Simulation summary

| formula | theory | result |
|---|---|---|
| GdSb(100) [Fm-3m]/TiN(100) [Fm-3m] | r2SCAN+rVV10 | work of separation 0.918 J/m²; shortest distance across 2.66 Å; contact potential 1.25 eV |
| InGaAs2(100) [P-4m2] [zincblende (110)]/MgB7(010) [Imma] | r2SCAN+rVV10 | work of separation 2.50 J/m²; shortest distance across 2.13 Å; interface dipole 0.687 eV |